Computed values

Crystal & Space group & System & Functional & Remark & Result \\
\hline
rutile SnO2 & P42/mnm & Sb on Sn's site next to a vacancy of O, in its lowest form at each charge & DD-r2SCAN & the pair may not be bound; not checked against measurements & lowest principal value of the force dipole tensor at defect charge q = +3, Fermi level at the top of the valence band (positive when it dilates the crystal) -7.3 eV; middle principal elastic dipole moment at charge +3, Fermi level at VBM (sign convention: positive expands the crystal) 4.4 eV; highest principal component of the elastic dipole tensor, P_max (charge state +3, Fermi level at the valence band maximum, positive for expansion of the host) 6.7 eV \\
In-Zn-O in the amorphous phase (In:Zn at. ratio 1:5) & - & Zn atom (bonded to 4 O and 1 H; to 5 O without the defect; 2.19 Å from the defect) at interstitial H (charge -1; as H on metal; nearest metals Zn at 1.6 Å, In at 1.9 Å, Zn at 2.2 Å, Zn at 3.1 Å and In at 3.2 Å) & DFT (r2SCAN) & not checked against measurements; a learned potential made the glass; usually not the lowest form at this charge; includes a lasting rearrangement of the glass; without the cell's charged background, about 0.2 eV higher per unit of positive charge; with the core hole its sign may differ & Zn 1s XPS binding energy shift (initial-state approximation) referenced to the mean of all Zn sites in the defect-free film 0.30 eV; Zn 1s binding energy shift without final-state effects, relative to the same atom in the absence of the defect 0.34 eV \\
RhCl(PF3)2(a) → RhCl(PF3)(a) + PF3(a) on hydrogen-precovered rhodium (111) at 12.7 H nm⁻² & - & 1.57 nm² surface supercell & rev-vdW-DF2 & the barrier may be too high, as the path starts above the reactants' lowest state & transition-state Rh–P bond length for the bond being broken 2.50 angstrom; imaginary frequency of the transition state (magnitude, rigid slab) 35 cm^-1; net charge on the adsorbate at the saddle point (Bader partitioning) -0.26 e; ZPE correction to Ea,fwd -0.02 eV \\
wurtzite InN & - & Hf(In) defect, net charge +1 e & DFT (r2SCAN) & - & Hf self-force constant along the softest principal axis 24.4 eV/Å²; on-site force constant of Hf along the intermediate principal axis 26.4 eV/Å²; Hf self-force constant along the stiffest principal axis 26.4 eV/Å² \\
A-La2O3 & - & Zr(La)–O(i), charge -1, atom: O with 1 Zr at 2.05 Å and 3 La at 2.49 to 2.57 Å, 2.0 Å from the defect & r2SCAN ΔSCF & such values missed their lab check & ΔEB(O 1s) relative to the same site in the perfect lattice 0.35 eV; O 1s BE shift referenced to the mean over O sites in the pristine host 0.48 eV; initial-state term of ΔEB(O 1s) (defective minus perfect crystal, same site) 0.30 eV; final-state term of the O 1s CLS (referenced to the equivalent site in the defect-free bulk) 0.05 eV \\
ZrO2(-111) (monoclinic, hydroxylated, bridging OH at 4.5 nm⁻²) & - & F atom (bonded to N; one of 3 alike) of intact adsorbed NF3, surface coverage 0.75 nm⁻² & HSE06 ΔSCF on r2SCAN+rVV10 geometries & not checked against measurements; at best metastable, as a reacted form is lower; less sure, as electrons probably drifted into a level that the hole pulls down & F 1s core-level shift (CLS) from the line of F bound to N in gas-phase NF3 -1.29 eV \\
elementary reaction SiHCl3* → SiHCl2* + Cl* on the Si-terminated (111) surface of C54-phase TiSi2 at a preadsorbed Ti coverage of 17.6 nm⁻² & - & 1.36 nm² surface supercell & RPBE//rev-vdW-DF2 & the program warned about an electronic state; the path may rise further; only an estimate, as no saddle converged; a reactant or product has no intact minimum; further bonds break past the saddle & transition-state energy relative to the gas-phase reactant 0.23 eV \\
In-Zn-O in the amorphous phase (In:Zn at. ratio 1:3) & - & Zn atom (bonded to 4 O; 2.98 Å from the defect) at an O vacancy (charge 0; the missing O was bonded to 2 In and 2 Zn; nearest metals In at 1.5 Å, In at 2.0 Å, Zn at 2.5 Å, Zn at 2.9 Å and Zn at 3.0 Å) & LAK on r2SCAN geometries & such values missed their lab check; a learned potential made the glass; includes a lasting rearrangement of the glass & C_Q(⁶⁷Zn) 25.1 MHz \\
a 2-atom Fe cluster on α-cristobalite SiO2(101) with 2.4 OSiMe3 and 2.4 OH per nm² & - & lowest form found, unreacted with the surface & r2SCAN+rVV10 & this method missed its lab check; may include a change of the surface itself; an atom lies within the surface; rests on an intact structure that is metastable against reacting with the surface; the flat form isn't level & average adatom–adatom binding energy per atom of the cluster, isolated-adatom reference (positive = attractive) 0.68 eV; energy required to detach a single atom from the cluster onto the bare surface as an isolated adatom 1.36 eV; energy per metal atom referenced to the bulk phase of the metal 3.46 eV; mean adsorption energy per atom relative to free atoms (positive = exothermic) 1.42 eV \\
aqueous-phase oxidation of the Si-Si bond of SiF3-SiF3 (Si cluster model) by H2O2 & - & multistep oxidation in 1 M etchant with 3 extra explicit solvent waters & r2SCAN-D4/SMD//B3LYP-D4 & this method missed its lab check & Gibbs free energy barrier at 25 °C (largest rise from the reactants or any preceding minimum) 19.3 kJ/mol; log10(k_Eyring/s⁻¹) per bond at 25 °C with 1 mol/L etchant 9.4 \\
the gas-phase protolysis WOFI3 + HI → WOI4 + HF & - & - & PW6B95-D3(BJ)//ωB97X-D3(BJ) & the same calculation in ωB97M-V missed its lab check on transition metals' reaction enthalpies & ΔrH(298 K) 15.0 kJ/mol \\
hydroxylated m-HfO2(-111) with 2.3 terminal and 2.3 bridging OH groups per nm² & - & band of the Hf-O stretch of O bonded to two Hf and Ru (mixed with the antisymmetric Hf-O stretch of O bonded to three Hf and Ru; Ru-O stretch of O bonded to two Hf and Ru; the higher in wavenumber of 2 such; one mode per cell) at the reacting site after the step O-H* + RuCp2 → O-Ru(C5H5)* + CpH, 1.3 nm² supercell & rev-vdW-DF2 & such values missed their lab check in r2SCAN+rVV10; the product may have lower forms; less sure, as it couples to atoms that were held & ω_harm 563 cm^-1 \\
one bromine atom introduced into the amorphous Ti42Si8N50 structure & - & mean across supercells, quantum tunneling not included & RPBE + harmonic transition-state theory on rescaled r2SCAN geometries and vibrations & not checked against measurements; the glass itself settled at a site, which makes this unsure; a most stable site has a host atom moved to another place, and a lower one may have been missed; an unconverged hop may be higher; leaves out a cell with no converged saddle; for H in metallic glasses such barriers are mostly above the measured ones; a learned potential made the glass; may be off by several orders of magnitude & decadic logarithm of the 25 °C diffusion constant in m²/s -81.4; decadic logarithm of the 100 °C diffusion constant in m²/s -66.4; decadic logarithm of the 400 °C diffusion constant in m²/s -40.0 \\
reaction Si2H6* → 2 SiH3* on Si-terminated NbSi2(10-12) precovered with 7.8 CH3O per nm² & - & 1.53 nm² surface supercell & RPBE//rev-vdW-DF2 & the surface itself rearranges; an adsorbed state may be short-lived; it may split as it lands; the barrier may be too low, as DFT didn't follow the whole path; the reactant is unbound in this method, so this means little & intrinsic activation energy of the surface step, from the adsorbed reactant 3.80 eV \\
In-Ga-O in the amorphous phase (In:Ga at. ratio 1:2) & - & In atom (bonded to 6 O at 2.07 to 2.53 Å), defect-free, melt-quenched sample 4 & HSE06 on r2SCAN geometries & such values missed their lab check, which had only other elements; a learned potential made the glass & ¹¹⁵In NMR quadrupolar coupling parameter C_Q -174 MHz \\
3C-SiC & - & Au(Si) defect, 3C polytype, charge -2, spin 1/2, about Cs symmetry, nucleus: Si with 4 C at 1.84 to 1.91 Å, 1.84 Å from the atom with the most spin, mean of 2 alike & hybrid DFT (HSE06) & - & local spin population from Voronoi analysis 0.012 electrons; atomic s spin population ρs (PAW sphere) -0.002 electrons; net p-electron spin within the atom's projector augmented-wave sphere -0.004 electrons; d-projected spin magnetization within the atom's PAW sphere 0.009 electrons \\
reaction WCl5* + Si* -> WCl4* + SiCl* on silicon-terminated tetragonal WSi2(112) precovered with 14.5 Si/nm² & - & 1.24 nm² surface supercell & RPBE//rev-vdW-DF2 & the surface itself rearranges; an adsorbed state may be short-lived; the layer rearranges into a lower form than its reference; the barrier may be too high, as the path starts above the reactants' lowest state; the search may have missed a lower arrangement of the layer; the path may rise further; only an estimate, as no saddle converged; further bonds break past the saddle & transition-state energy relative to the separately adsorbed products 2.85 eV \\
amorphous mixed oxide of indium, gallium and zinc in the atomic proportions 3:1:1 & - & O atom (bonded to 3 In; 3.97 Å from the defect) at interstitial H (charge -1; as H on metal; nearest metals Zn at 1.6 Å, In at 2.3 Å, In at 2.6 Å, Zn at 3.7 Å and Ga at 3.7 Å) & DFT (r2SCAN) & not checked against measurements; a learned potential made the glass; usually not the lowest form at this charge; includes a lasting rearrangement of the glass; without the cell's charged background, about 0.2 eV higher per unit of positive charge; with the core hole its sign may differ & O 1s XPS binding energy shift (initial-state approximation) referenced to the mean of all O sites in the defect-free film -0.48 eV; O 1s binding energy shift without final-state effects, relative to the same atom in the absence of the defect -0.47 eV \\
H-capped (001) face of silicon with 2×1 periodicity & - & those unreacted Si-H bonds that were held in place (14 per cell) around the step H* + H* → H2(g) (with one atom from each of two neighbouring top atoms that aren't dimerised (GeH-H and GeH-H); each site atom also has an outer H), 2.4 nm² supercell & finite-field PBEsol & not checked against measurements; the product may have lower forms; each bond is taken as a local mode & total infrared stretching intensity after the reaction step, polarised perpendicular to the surface 185 km/mol \\
dissociation of adsorbed TaI into adsorbed Ta and I on the Al-terminated Al3Ta(110) surface precovered with 9.3 C per nm² & - & 1.4 nm² surface supercell & RPBE//rev-vdW-DF2 & the layer has a lower arrangement that the search missed; the surface itself rearranges; counts from the reactant's rearranged layer; the search may have missed a lower arrangement of the layer; may include a further rebuilding of the surface & ETS(covered) − ETS(clean), both relative to the gas phase -2.18 eV \\
Ge-doped ZnO (P63mc, 2.08% of Zn sites substituted, 8.8×10²⁰ cm⁻³) & - & ordered neutral dopants, r2SCAN lattice parameters of the pristine host, site symmetry 3m, spin-orbit coupling neglected & DFT (r2SCAN) & not checked against measurements; the Fermi level is uncertain & height of the Fermi level above the conduction band bottom 1.472 eV \\
interstitial O near the interface of Al2O3 on Ge(001) & - & 0.1 Å into the amorphous Al2O3 from interface 2, the lower (001) face of Ge against Al2O3, bonded to 1 Al + 2 Ge at charge 0, bonded to 2 Ge at charge -2, Fermi level at the VBM of Ge, against O2 molecules & hybrid DFT (HSE06) & one site in one model; the defect moves or rebonds away from this site; not converged with the cell's size; not checked against measurements & formation energy (q = 0) -2.03 eV \\
bare Pd(111) surface & - & O atom (bonded to C, and to Pd of the surface) of intact adsorbed Mo(CO)6, surface coverage 0.95 nm⁻² & r2SCAN ΔSCF on r2SCAN+rVV10 geometries & its lab check passed, but had no case like this; at best metastable, as a reacted form is lower & O 1s core-level binding energy relative to EF (calibrated against one experimental peak) 530.75 eV \\
In-Zn-O in the amorphous phase (In:Zn at. ratio 5:1) & - & O atom (neighbours Zn at 2.01 Å (which has 4 O), In at 2.09 Å (6 O), In at 2.13 Å (6 O), In at 2.35 Å (6 O)), pristine, quenched model 1, 1 eV broadening, energies calibrated against the measured ZnO peak & r2SCAN with a full core hole & not checked against measurements; a learned potential made the glass & O K-edge absorption cross section at the 1st of 2 peaks 0.99 Mb; absolute height of the 2nd of 2 peaks in the oxygen K-edge absorption spectrum 0.90 Mb \\
the aqueous cleavage of the Ga-As bond of GaCl2(H2O)-AsH2 (a cluster model of GaAs) by HBr & - & 3 further explicit waters, etchant at 1 mol/L, its parts already together, a path on which the metal first binds the new group & r2SCAN-D4/SMD//B3LYP-D4 & this method missed its lab check; includes the metal's uptake of water; the metal may hold too few waters & G_rel(TS1) for Ga-Br formation, Ga-O scission and H transfer (T = 25 °C, separated reactants = 0) 39.3 kJ/mol; ΔG for forming the first intermediate, with the bond unbroken and a new non-water ligand on the metal, from the separate reactants at 25 °C -7.9 kJ/mol; G(TS2) − G(separated reactants) for H transfer at 25 °C 28.9 kJ/mol \\
TS3 of HF2⁻ attack on the Si-Si bond of the silicon cluster model SiH(SiH3)2-SiH3 in aqueous solution & - & 2 further explicit waters, etchant at 1 mol/L, associative path; at this point: H transfer & B3LYP-D4/C-PCM & - & Si-Si bond distance (bond to the leaving group) 3.684 angstrom; imaginary frequency (absolute value) 486 cm^-1 \\
CH3CH2CH2* → CH3CH2CH* + H* on Si-terminated ZrSi2(021) (c < a < b) & - & - & harmonic transition-state theory on optB88-vdW//rev-vdW-DF2 & the same calculation in rev-vdW-DF2 missed its lab check on barriers & log10 kf(200 °C) in s⁻¹ 3.3; log10 kf(300 °C) in s⁻¹ 5.0; log10 kf(400 °C) in s⁻¹ 6.3; log10 of the reverse reaction rate per site in s⁻¹ at unit coverages and 300 °C 6.6 \\
substitutionally F-doped MgZnO2 (Pmc21, 6.25% of O sites, 2.6×10²¹ cm⁻³) & - & ordered alloy, periodic array of neutral dopants, site beside 2 Mg and 2 Zn, at the undoped r2SCAN lattice, site symmetry m, no spin-orbit coupling & DFT (r2SCAN) & not checked against measurements; another form is close in energy, and other methods may prefer it & VBM shift upon doping, with host-core alignment -0.117 eV; Bloch character retained by the valence band edge 86 %; projection of the VBM state onto F 0.1 %; shift of the conduction band minimum on doping, referenced to the host atomic cores -0.233 eV; band-unfolding weight of the CBM state 98 %; F character at the bottom of the conduction band 2.0 % \\
YAl3N4 & Cm, No. 8 & Se(N) defect, ordered compound, not a random alloy, Wyckoff site 2a, 4 × Al at d_avg = 2.02 Å & r2SCAN with HSE06 band edges & a further charge may be stable; this method missed its lab check & most positive stable charge state 1 e; lowest value of q among the stable charge states 0.00 e \\
reaction Al(CH3)3* → Al(CH3)2* + CH3* on the Al/Ni termination of NiAl(110) precovered by CH2CHCH2 at 3.2 per nm² & - & 0.94 nm² surface supercell & optB88-vdW//rev-vdW-DF2 & the same calculation in rev-vdW-DF2 missed its lab check on clean surfaces' barriers; the saddle has no imaginary mode on a rigid slab & transition-state energy relative to the separately adsorbed products 0.54 eV \\
zinc-blende InP & - & Cd(In)–V(P), charge +2, atom: P with 1 Cd at 2.48 Å and 3 In at 2.53 to 2.57 Å, 2.5 Å from the defect & r2SCAN ΔSCF & such values missed their lab check, which had only other elements; one k-point can split like atoms by about 0.3 eV & P 2p XPS chemical shift relative to the defect-free host 0.24 eV; initial-state P 2p binding-energy shift with respect to the pristine crystal 0.22 eV; screening contribution to the P 2p binding-energy shift with respect to the pristine crystal 0.02 eV \\
amorphous mixed oxide of indium, gallium and zinc in the atomic proportions 1:3:6 & - & O atom (bonded to 1 Ga and 2 Zn; to 1 Ga and 3 Zn without the defect; 3.25 Å from the defect) at two interstitial H from a split H2 (charge 0; as one H on metal and a hydroxyl; the metals nearest to either H are Zn at 1.7 Å, Zn at 1.8 Å, Ga at 2.3 Å, Zn at 2.5 Å and In at 2.7 Å) & HSE06 on r2SCAN geometries & such values missed their lab check; a learned potential made the glass & ¹⁷O quadrupole coupling constant (C_Q) 4.69 MHz \\